Simulation summary

| Compound | System | Theory | Remark | Result |
|---|---|---|---|---|
| amorphous Si3N4, surface groups: 4.3 NH2/nm² + 4.3 NH/nm² | reaction N-H* + Ru(tmm)(CO)3 → N-Ru(CO)3(tmm·H)* (Ru(tmm)(CO)3 = tricarbonyl(trimethylenemethane)ruthenium) at a full inhibitor layer of butylamine (bound by BuNH2 → C4H11N*; 1.7 per nm²), 1.16 nm² periodic slab, gas held at 10 Pa | transition-state theory on r2SCAN+rVV10 | not checked against measurements; a higher saddle may lie on the way; an unconfirmed saddle; its edge-sharing tetrahedra may be unusually reactive; one patch of a glass that a learned potential made; other bonds change too; the slab has a lower form; with estimated vibrations | common logarithm of the rate coefficient for the reverse process (per second) at 250 °C -1.3 |
| a-Ta2O5 slab with 4.7 surface OH per nm² | reaction O-H* + MoOF4 → O-MoOF3* + HF, 1.27 nm² periodic slab, gas held at 10 Pa | transition-state theory on ωB97M-V//r2SCAN+rVV10 | r2SCAN+rVV10 missed its lab check on sticking probabilities; a lower path may exist; a proton moves first, over the path's highest saddle; one patch of a glass that a learned potential made; the slab has a lower form; with estimated vibrations | common logarithm of the rate coefficient for the reverse process (per second) at 250 °C 7.1; log10 of the fraction of impinging molecules that react at 250 °C 0.0 |
| bare ruthenium(0001) | reaction RuO4 → RuO3* + O* at a full inhibitor layer of butanal (bound by butanal → C4H7O* + ½ H2; 3.8 per nm²), 1.57 nm² periodic slab, gas held at 10 Pa | transition-state theory on optB88-vdW//r2SCAN+rVV10 | not checked against measurements; from a constrained structure, not a true saddle; the inhibitors move aside, over an unknown barrier; the rate leaves out the wait in a deeper state, so may be far too fast; the top may be a constrained point on the way into the layer; with estimated vibrations | common logarithm of the rate coefficient for the reverse process (per second) at 250 °C -14.9; log10 of the fraction of impinging molecules that react at 250 °C -0.5 |
| a-HfO2 slab with 6.7 surface OH per nm² | reaction O-H* + Ru(EtCp)2 → O-Ru(EtCp)* + EtCpH (Ru(EtCp)2 = bis(ethylcyclopentadienyl)ruthenium) at a full inhibitor layer of acetic acid (bound by AcOH + OH* → C2H3O2* + H2O; 6.7 per nm²), less one molecule per cell,, 1.19 nm² periodic slab, gas held at 10 Pa | transition-state theory on optB88-vdW//r2SCAN+rVV10 | not checked against measurements; a surface atom is drawn up, over an unknown barrier; an unconfirmed saddle; one patch of a glass that a learned potential made; other bonds change too; with estimated vibrations | common logarithm of the rate coefficient for the reverse process (per second) at 250 °C 7.9 |
| bare W(110) | reaction HfCp(NMe2)3 → C11H22HfN3* + H* (by C-H scission; HfCp(NMe2)3 = (cyclopentadienyl)tris(dimethylamido)hafnium) at a full inhibitor layer of butanoic acid (bound by nPrCOOH → C4H7O* + O* + ½ H2; 4.0 per nm²), 1.48 nm² cell, gas at 10 Pa | transition-state theory on rev-vdW-DF2//r2SCAN+rVV10 | not checked against measurements; a product has no bond to the surface, and might desorb; with estimated vibrations | common logarithm of the rate coefficient for the reverse process (per second) at 250 °C 8.7 |
| pristine C54-TiSi2(001) | reaction Ru(tmm)(CO)3 → Ru(tmm)(CO)2* + CO* (Ru(tmm)(CO)3 = tricarbonyl(trimethylenemethane)ruthenium) at a full inhibitor layer of (dimethylamino)trimethylsilane (bound by SiMe3(NMe2) → SiC3H9* + C2H6N*; 1.3 per nm²), 1.57 nm² periodic slab, gas held at 10 Pa | transition-state theory on r2SCAN+rVV10 | not checked against measurements; from a constrained structure, not a true saddle; the inhibitors move aside, over an unknown barrier; the slab has a lower form; with estimated vibrations | common logarithm of the rate coefficient for the reverse process (per second) at 250 °C 11.3; log₁₀ of the forward reaction rate per surface site (s⁻¹) at 250 °C, back reaction ignored 4.2 |
| bare copper(111) | reaction [C4H9N]H* + RuO4 → [C4H9N]ORuO2(OH)* at a full inhibitor layer of butylamine (bound by BuNH2 → C4H10N* + ½ H2; 6.1 per nm²), 1.48 nm² periodic slab, gas held at 10 Pa | transition-state theory on rev-vdW-DF2//r2SCAN+rVV10 | not checked against measurements; an unconfirmed saddle; with estimated vibrations | common logarithm of the rate coefficient for the reverse process (per second) at 250 °C -0.4; log10 of the fraction of impinging molecules that react at 250 °C -9.0 |
| bare molybdenum(110) | reaction Mo(PhEt)2 → C16H19Mo* + H* (by C-H scission; Mo(PhEt)2 = bis(ethylbenzene)molybdenum), 1.12 nm² periodic slab, gas held at 10 Pa | transition-state theory on optB88-vdW//r2SCAN+rVV10 | r2SCAN+rVV10 missed its lab check on sticking probabilities; a lower path may exist; crowded by its periodic images | common logarithm of the rate coefficient for the reverse process (per second) at 250 °C 0.6 |